1. Si(110) (rest of the surface covered with H), reaction Si2H5* + H* → SiH2* + SiH4(g) (elimination from an adsorbed fragment; the group's SiH3 leaves with the other site's H, and its Si atom bonds to that site) at two bonded surface atoms (Si-Si2H5 and Si-H), calculated in a cell of 1.25 square nanometers: r2SCAN+rVV10 (remark: its k-points omit Γ, so the gap may be too wide) lowest unoccupied level of the slab (after the step, with any gaseous product gone, relative to vacuum) -3.18 eV
2. low-cristobalite SiO₂(101) carrying 4.9 single (Q³) SiOH groups per 100 Å², reaction O-H* + NbF5 → O-NbF4* + HF (first ligand exchange), calculated in a cell of 1.63 square nanometers: HSE06-D3(BJ)//r2SCAN+rVV10 lowest unoccupied level of the slab (after the step, with any gaseous product gone, relative to vacuum) -3.82 eV